Simulation summary

* GaMn$_2$Ge in I4mm: PBEsol+DMFT maximum long-time d-shell magnetic moment in the paramagnetic phase 0.502 Bohr magnetons, highest instantaneous on-site magnetic moment of the d electrons 2.054 Bohr magnetons, quasiparticle mass renormalization 1.587